beta-gallium sesquioxide, Li_Ga–Ca_Ga complex, charge -2, spin 1/2, on the Ga site with 4 O at a mean 1.84 Å and the Ga site with 6 O at a mean 2.00 Å, about C1 symmetry / DFT-HSE06 / sum of Ca atomic spin populations 0.00 electrons / sum of Ga atomic spin populations -0.01 electrons / sum of Li atomic spin populations 0.00 electrons / sum of O atomic spin populations 1.01 electrons